[PBE+U] MgCoPtO4 in Imma: largest spin moment on one atom = 2.680 μB
[revTPSS] PtNi3 in Cmmm: net moment = 0.6 μB per atom [experiment: Ni0.75Pt0.25 (alloy): saturation moment per atom = 0.44 μB]
[SevenNet-l3i5 (machine-learned potential)] Mn3Fe3Sn2 in P-6m2, +1% (0001) biaxial strain, out-of-plane dimension fixed: energy relative to the unstrained cell = 2.889 meV/atom, mean in-plane stress, positive in tension = 3.225 GPa
[PBE] InAl2N3 in Cc, -0.75% (001) biaxial strain: mean electron mass = 0.24 electron masses
[vdW-DF-C09] BaLaBiCl8 in C2, -1% uniaxial strain along [010]: hole mass (harmonic mean over directions) = 1.637 m_e
[HSE06@PBE] HfGeSi4N8 in I-4: calculated band gap = 3.9 eV
[GFN1-xTB (tight binding)] ordered Si0.5Ge0.5 in Pm, +1.6% axial strain along [010] at fixed cross-section (remark: doubtful: the gap is so narrow that the bands may be crossed or inverted): calculated smallest direct gap = 0.062 eV
[PBE] W2ReO9 in P-3m1: density of states within about 0.4 eV of the Fermi level = 0.142 states/eV per atom